Calculated properties

1. low-density amorphous InGaZnO4 (5.24 g/cm³), O atom (bonded to 1 In, 1 Ga and 1 Zn at 1.86 to 2.10 Å), quenched, defect-free, sample ID 5: LAK on r2SCAN geometries (remark: such values missed their lab check; a learned potential made the glass) ¹⁷O quadrupolar coupling constant C_Q 5.43 MHz